DFT results

## amorphous InGaZnO4 cooled from the melt at 270 K/ps, Ga atom (bonded to 4 O; 3.54 Å from the defect) at an O vacancy (charge +2; the missing O was bonded to 3 In and 1 Ga; nearest metals In at 2.2 Å, In at 2.3 Å, Ga at 2.3 Å, In at 2.7 Å and In at 3.4 Å)
HSE06 on r²SCAN geometries results
remark: such values missed their lab check; a learned potential made the glass; the structure isn't a minimum in HSE06
nuclear quadrupole coupling constant C_Q of ⁷¹Ga: -18.1 MHz

## non-crystalline SiO2 with 4.1 surface OH groups per square nanometer, bis(ethylcyclopentadienyl)ruthenium adsorbed on a full inhibitor layer of hexamethyldisilazane (bound by SiMe3(NHSiMe3) + H* → SiC3H9* + SiC3H11N; 2.8 per nm²), 1.45 nm² supercell, gas pressure 10 Pa
transition-state theory on rev-vdW-DF2//r²SCAN+rVV10 results
remark: not checked against measurements; one patch of a glass that a learned potential made; the slab has a lower form; with estimated vibrations
base-10 logarithm of the equilibrium fractional coverage of the intact adsorbate at 250 °C, without reactions: -10.5

## freestanding HfO2 membrane with (001) faces and 6 cation layers, derived from the tetragonal P42/nmc polymorph, hkl for a 3.6 × 3.6 × 5.2 Å cell, ε_biax = -3%, bare
HSE06 on r²SCAN+rVV10 geometries results
remark: not checked against measurements; the k-mesh can miss a band edge
ionization energy averaged over both surfaces: 8.83 eV
average electron affinity (EA) of the top and bottom surfaces: 3.17 eV
calculated energy band gap (counting any surface states): 5.7 eV